Compound	Symmetry	System	Theory	Remark	Result
OH-terminated amorphous Ta2O5 (4.7 OH nm⁻²)	-	C atom (in C3H7AlO; bonded to H, O and 2 C) of the adsorbed product of the step O-H* + O-AlMe(OiPr)* → (O)2Al(OiPr)* + CH4 (earlier: AlMe2(OiPr) monomer binds at O-H and loses Me as CH4), θ = 0.79 nm⁻²	HSE06 ΔSCF on r2SCAN+rVV10 geometries	not checked against measurements; one small patch, and a learned potential made the glass; the surface is metastable, as it has a lower form; the product may have lower forms	core-level C 1s binding-energy shift (relative to C bonded to H, O and 2 C in gaseous AlMe2(OiPr)) -0.71 eV
CdI2-type hafnium(IV) sulfide	-	point defect Ag_Hf	DFT-HSE06	-	highest stable charge 0.00 e
phosphorus interstitial in amorphous Ni60Nb40	-	optimized from starting points in the largest free-volume pockets, avg. over sites	RPBE on r2SCAN geometries	the same calculation in r2SCAN missed its lab check; a learned potential made the glass; single hops understate the barrier to diffusion	barrier of the easiest single hop 0.99 eV
H-terminated Si(110) (one H per top Si atom) with 7.2 H per nm² replaced by I	-	removal of one surface atom as SiI2(g), in-plane supercell area: 1.25 nm2	RPBE//r2SCAN+rVV10	not checked against measurements; a rebuilt layer, which a real surface needn't reach; an upper bound	removal energy (at the easiest site found, with any ligands taken from the surface) 1.93 eV
w-Al0.67Sc0.33N(0001) capacitor (Mo(110) electrodes, shorted, V = 0)	-	8 cation planes thick, ordered alloy with zigzag chains of the rarer cation, at +2% biaxial strain, bcc Mo strained to fit the film, abrupt single-domain model	PBEsol on r2SCAN+rVV10 geometries	the same calculation in r2SCAN+rVV10 missed its lab check; the electrode is strained by up to 5.7%; includes any change in the interface's bonding	change in the electron barrier on polarization switching (pointing away from the electrode minus toward it) -0.22 eV
amorphous LaAlO3	-	reaction La-O + H2 → La-H + H-O of one molecule with one La-O bond, at one 2.64 Å bond picked as typical, with the attacked La bonded to 7 O, and the leaving O to 2 Al and 1 La at angles of 92° and 113° to the bond	r2SCAN on r2SCAN+rVV10 geometries	not checked against measurements; a learned potential made the glass; other bonds change too; the search is unsure in glasses with a metal	energy of the molecule beside the bond before it reacts (relative to the free gas and the empty glass) 0.25 eV
gaseous SiCl3(hmds)	-	name: (bis(trimethylsilyl)amino)trichlorosilane	ωB97X-D3(BJ)	-	Hirshfeld charge on the central Si atom 0.39 e; least positive Hirshfeld charge on one Cl atom -0.10 e; most positive Hirshfeld charge on one Cl atom -0.08 e; Hirshfeld charge on the bis(trimethylsilyl)amido ligand -0.11 e
P42/nmc-phase ZrO2 with 3.12% Y and 3.12% Gd cation substitution, compensated by vacancies on 1.56% of the O sites	-	stress-free, Zr30YGdO63 SQS supercell, one configuration	DFT-HSE06	the same calculation in r2SCAN+rVV10 missed its lab check	mean static permittivity (at fixed strain) 44.1; lowest principal static permittivity (at fixed strain) 21.0; middle principal static permittivity (at fixed strain) 54.5; highest principal static permittivity (at fixed strain) 57.0
F-precovered (15.4 atoms/nm²), Si-terminated C54-TiSi2(111) with adsorbed SiH2CH3	-	periodic surface cell of 1.36 square nanometres	rev-vdW-DF2	the surface itself rearranges; the layer rearranges into a lower form than its reference; the layer has a lower arrangement that the search missed; may include a further rebuilding of the surface	shortest bond from adsorbate Si to surface Si 2.39 Å; C-H bond length within the adsorbate 1.10 Å; C-Si bond length within the adsorbate 1.87 Å; longest Si-H bond length within the adsorbate 1.50 Å
interstitial H near the interface of Al2O3 on Si(001)	-	0.2 Å into the amorphous Al2O3 from interface 1, the upper (001) face of Si against Al2O3, bonded to 1 O at charge +1, bonded to 1 Si at charge -1, Fermi level at the VBM of Si, against H2 molecules	HISS	one site in one model; includes a wider rearrangement of the stack; not converged with the cell's size; its depth differs with its charge; not checked against measurements	formation energy (charge +1) -0.49 eV
non-crystalline Ga-Zn oxide of metal composition Ga:Zn = 1:1	-	Ga atom (with a share of the trapped electrons; neighbours O at 1.85, 1.88 and 2.09 Å; nearest metal Ga at 2.52 Å; 1.67 Å from the defect) at an O vacancy holding one H (charge -1; as H on metal; the missing O was bonded to 2 Ga and 1 Zn; nearest metals Ga at 1.2 Å, Ga at 1.7 Å, Zn at 2.7 Å, Ga at 3.5 Å and Zn at 3.6 Å)	LAK on r2SCAN geometries	such values missed their lab check; a learned potential made the glass; metals trap two of the electrons	quadrupole coupling C_Q of ⁷¹Ga 29.1 MHz; field-gradient asymmetry η 0.63
single Zr atom on S-deficient freestanding monolayer GaS, one S atom removed from the top surface	-	-	rev-vdW-DF2 on r2SCAN+rVV10 geometries	the same calculation in r2SCAN+rVV10 missed its lab check; may not be converged	energy relative to the free atom (at the transition state for passing through) -3.99 eV; energy relative to an adatom on the pristine sheet (at the transition state for passing through) -0.39 eV
aqueous oxidation of the Si-P bond of SiH2(OH)-PH2 (a cluster model of phosphorus-doped silicon) by peracetic acid with HF	-	3 extra waters included explicitly, relative to the preassociated etchant at 1 M, multistep oxidation path	ωB97M-V/SMD//B3LYP-D4	this method missed its lab check; a lower path may exist	Gibbs energy barrier at 25 °C (largest rise from the reactants or any minimum reached first) 89.7 kJ/mol; log10 of the Eyring rate per bond in s⁻¹ (25 °C, 1 mol/L of preassociated etchant) -2.9
gallium monoarsenide	-	point defect Ru_i, net magnetization 0 μB (q = +2), 1 μB (q = +1)	HISS	such values missed their lab check	emission width at 0 K (electron capture at charge +2) 0.13 eV
tetragonal GeSi3	P-4m2, tetragonal	point defect Rh_Ge, ordered phase of the alloy	DD-RSH-CAM	this method missed its lab check on levels	classical barrier to nonradiative capture (electron capture at charge +1) 0.18 eV
non-crystalline In-Zn oxide of metal composition In:Zn = 1:3	-	O atom (bonded to 1 In and 3 Zn; 3.50 Å from the defect) at interstitial H (charge +1; as a hydroxyl; nearest metals Zn at 2.4 Å, Zn at 2.5 Å, Zn at 2.7 Å, In at 2.8 Å and Zn at 3.0 Å)	DFT-r2SCAN	not checked against measurements; a learned potential made the glass; without the cell's charged background, about 0.2 eV higher per unit of positive charge; with the core hole its sign may differ	initial-state O 1s binding-energy shift (relative to its element's mean in the defect-free film) 0.52 eV; initial-state O 1s binding-energy shift (relative to the same atom without the defect) 0.08 eV
zinc-blende GaP	F-43m	Ga on P's site, charge 0, spin 1, about C3v symmetry, nucleus: P with 4 Ga at 2.33 to 2.36 Å, 4.0 Å from the atom with the most spin, mean of 3 alike	r2SCAN on HSE06 geometries	the ground state is unsure; the isotropic part lacks core polarization	isotropic ³¹P hyperfine coupling a 9.52 MHz; axial ³¹P hyperfine coupling b (A∥ = a + 2b) 4.50 MHz
CH2 adsorbed on Al-terminated γ-TiAl(110) precovered with 10.2 CH3 per nm²	-	periodic surface cell of 1.37 square nanometres	rev-vdW-DF2	the surface itself rearranges; the layer rearranges into a lower form than its reference; the layer has a lower arrangement that the search missed; may include a further rebuilding of the surface	net Bader charge on the adsorbate -1.50 e; work function change on adsorption -0.03 eV; highest harmonic wavenumber of the adsorbate 2984 cm-1
the reaction CH3CH2I* → CH3CHI* + H* on Ru(0001) precovered with 2.5 acac per nm²	-	1.59 nm² cell, acac: acetylacetonate	RPBE//rev-vdW-DF2	the barrier may be too high, as the path starts above the reactants' lowest state	reverse activation barrier from the separately adsorbed products 0.71 eV; energy of the transition state relative to the gas-phase reactant 1.50 eV
rock-salt MgO with 1 Sc in place of Mg and 1 N in place of O in a 16 f.u. cell	-	stress-free I4mm structure, most stable ordering found, pseudocubic frame with a ≤ b ≤ c	r2SCAN+rVV10	this method missed its lab check	soft-mode frequency along a 395 cm-1; soft-mode frequency along b 395 cm-1; soft-mode frequency along c 370 cm-1; soft-mode share of the ionic permittivity along a 0.52; soft-mode share of the ionic permittivity along b 0.52; soft-mode share of the ionic permittivity along c 0.28
third transition state in the aqueous cleavage of the Si-O bond of Si(OH)3-OGe(OH)3 (a cluster model of SiGe's oxide) by HF2⁻ with NH4⁺	-	3 further explicit waters, etchant at 1 mol/L, its parts already together, associative path; at this point: Si-O breaks	B3LYP-D4/C-PCM	-	Si-O distance (bond to the leaving group) 2.195 Å; magnitude of the imaginary frequency 93 cm-1
the reaction Si2Cl6* → 2 SiCl3* on Ni-terminated δ-Ni2Si(100) (axes b < a < c) precovered with 1.9 CH2CHCH2 per nm²	-	1.05 nm² cell	r2SCAN+rVV10//rev-vdW-DF2	the same calculation in rev-vdW-DF2 missed its lab check on clean surfaces' barriers; the barrier may be too high, as the path starts above the reactants' lowest state; the layer rearranges into a higher form than its reference, and a lower one may exist	activation barrier from the adsorbed reactant 2.22 eV; energy of the transition state relative to the gas-phase reactant 1.00 eV
gas-phase silylation Ti(CH3)2Cp2 + Si2H6 → Ti(SiH3)(CH3)Cp2 + SiH3CH3	-	-	transition-state theory with Eckart tunneling on ωB97M-V//ωB97X-D3(BJ)	not checked against measurements; part of the path wasn't followed, so the barrier may be higher	log10 of the reaction probability per collision (100 °C, high-pressure limit) -32.5; log10 of the reaction probability per collision (200 °C, high-pressure limit) -26.8; log10 of the reaction probability per collision (300 °C, high-pressure limit) -23.1; log10 of the reaction probability per collision (400 °C, high-pressure limit) -20.5
H-covered Ge(111) with one adatom bound to each topmost Ge	-	etch step (*Ge)GeCl3 + HF(g) + H2O(g) → *GeH + GeCl3F(g) + H2O(g) (HF breaking the last Ge-Ge back bond, with H2O as the proton's relay), lateral cell size: 1.25 nm²	r2SCAN+rVV10	its k-points omit Γ, so the gap may be too wide	highest occupied level of the slab (before the step, relative to vacuum) -5.34 eV; lowest unoccupied level of the slab (before the step, relative to vacuum) -3.85 eV; highest occupied level of the slab (after the step, with any gaseous product gone, relative to vacuum) -4.69 eV
cubic gold dialuminide	Fm-3m, cubic	freestanding 1.04 nm (111) film, 9 atomic layers thick, Al surface and Au subsurface layers on each side, 0.87 Å apart before relaxation	PBEsol on rescaled r2SCAN geometries	-	density of states at the Fermi level 0.525 states/(eV atom)
hydroxylated β-Ga2O3(010) (5.8 terminal OH/nm², 5.8 bridging OH/nm²)	-	C atom (in C4H10GaO3; bonded to 3 H and C) of the adsorbed product of the step O-GaEt2* + O3 → O-GaEt(CH2CH2-OOOH)* (earlier: GaEt3 binds at O-H and loses Et as C2H6), θ = 0.73 nm⁻²	r2SCAN ΔSCF on r2SCAN+rVV10 geometries	not checked against measurements; the product may have lower forms	core-level C 1s binding-energy shift (relative to C bonded to 3 H and C in gaseous GaEt3) -0.73 eV; initial-state part of the C 1s shift (relative to C bonded to 3 H and C in gaseous GaEt3) 0.33 eV; final-state (screening) part of the C 1s shift (relative to C bonded to 3 H and C in gaseous GaEt3) -1.06 eV
F-43m ZnTe containing 5.6×10²⁰ cm⁻³ of Cu_Zn defects (3.12% of Zn sites)	-	regular array of uncharged dopant atoms, r2SCAN+rVV10-optimized cell of the undoped host, spin-orbit effects omitted	DFT-r2SCAN	not checked against measurements	shift of the valence band edge on doping (aligned at the host's cores) 0.142 eV; spectral weight kept by the valence band edge 87 %; share of the valence band edge on Cu 11 %; shift of the conduction band edge on doping (aligned at the host's cores) 0.040 eV; spectral weight kept by the conduction band edge 98 %; share of the conduction band edge on Cu 0.5 %
otherwise Cl-terminated Si(001)-(2×1)	-	reaction F* + H* → HF(g) (recombinative desorption) at the two atoms of one dimer (Si-F and Ge-H), computational cell spanning 2.36 nm^2	RPBE//r2SCAN+rVV10	r2SCAN+rVV10 missed its lab check on barriers	activation barrier 2.28 eV; reverse barrier (from the adsorbed products) 0.16 eV; overall barrier (largest rise from any state to a later one, desorption included) 2.28 eV
cubic ruthenium monosilicide	Pm-3m, cubic	vacancy-mediated migration of Ir, on the Si sublattice, in a pair with one Si vacancy	RPBE on r2SCAN geometries	not checked against measurements	solute-vacancy binding energy (positive if they attract) 0.15 eV
monoclinic hafnium(IV) oxide	-	F_i-Ti_Hf complex, charge -2, spin 1/2, about C1 symmetry, nucleus: Ti with 7 O at 1.97 to 2.39 Å, part of the defect and with the most spin	DFT-HSE06	transition-metal guests' couplings missed their lab check; much of the isotropic part may be the PAW potential's error; the orbital term is left out, and may be large	isotropic ⁴⁷Ti hyperfine coupling a 41.6 MHz
F-43m GaSb containing 2.7×10²⁰ cm⁻³ of Ge_Ga defects (1.56% of Ga sites)	-	regular array of uncharged dopant atoms, r2SCAN+rVV10-optimized cell of the undoped host, spin-orbit effects omitted	TASK on r2SCAN geometries	not checked against measurements; the sampled k-points may miss some valleys	Fermi level above the conduction band edge (undoped host with as many electrons in jellium) 0.427 eV
reaction MoCp(CO)2(NO)* → MoCp(CO)(NO)* + CO* on Mo(321) precovered with 10.8 NH per nm²	-	periodic surface cell of 1.67 square nanometres	r2SCAN+rVV10//rev-vdW-DF2	the same calculation in rev-vdW-DF2 missed its lab check on clean surfaces' barriers; the surface itself rearranges; an adsorbed state may be short-lived; it may split as it lands; the saddle has no imaginary mode on a rigid slab; an earlier saddle may be higher; the top lies below the separated reactants or products	activation barrier from the adsorbed reactant -0.35 eV